Compound & Case & Method & Shortest N–Ru bond length between adsorbate and surface [Å] & r_max(N–H), adsorbate-internal bonds [Å] \\
\hline
adsorbed NH2 on a ruthenium (10-15) surface already covered with 1.8 ethylbenzene molecules per square nanometer & 1.69 nm² cell, PhEt: ethylbenzene & rev-vdW-DF2 & 2.09 & 1.03 \\